DFT results

LDA run on ScAgF4 [P21/c], (010) surface, 10.3 Å film finished: ionization potential = 6.84 eV
PBEsol run on ZnB2C8N8, neutral C vacancy (site 2 of 2) in a sheet, 19-atom cell (remark: doubtful) finished: ionization potential = 8.41 eV
PBEsol run on Pb2CdSeTe2(010) surface [#44], t_film = 12.4 Å finished: ionization potential = 4.33 eV
BEEF-vdW run on Ga2SiS(110) surface [#122], t_film = 5.9 Å finished: ionization potential = 5.31 eV